DFT results

Formula	Symmetry	Theory	avg. Bader charge (Nb) [e]	avg. Bader charge (Au) [e]
Nb2Au	P4/nmm	r2SCAN meta-GGA	0.41	-0.83